DFT results

- Au4CaMg2 in I4/mmm: r2SCAN net transport spin polarization along the majority-spin direction 0.00 %, minimum plasma frequency over all directions 5.14 eV, maximum plasma frequency over all directions 5.59 eV, ρλ 16.6 10⁻¹⁶ Ω m², resistivity–mean free path product along the most favorable axis 15.7 10⁻¹⁶ Ω m², worst-axis ρλ product 19.0 10⁻¹⁶ Ω m²
- Al2Si in Fm-3m: r2SCAN net transport spin polarization along the majority-spin direction 0.00 %, minimum plasma frequency over all directions 8.77 eV, maximum plasma frequency over all directions 8.77 eV, ρλ 8.4 10⁻¹⁶ Ω m², resistivity–mean free path product along the most favorable axis 8.4 10⁻¹⁶ Ω m², worst-axis ρλ product 8.4 10⁻¹⁶ Ω m²